DFT results

According to ωB97X-D3(BJ), gaseous SeCl(NH2)⁺ (doublet, cation of: amidochloroselenium) has a charge on the Se atom from Hirshfeld population analysis (HPA) of 0.60 e, a charge on the Cl atom from Hirshfeld population analysis (HPA) of 0.13 e, a sum of Hirshfeld atomic charges in the amido ligand of 0.28 e, an integrated spin density on the Se atom (Hirshfeld partitioning) of 0.57, an integrated spin density on the Cl atom (Hirshfeld partitioning) of 0.09 and a net spin population on the amido moiety in the Hirshfeld scheme of 0.34.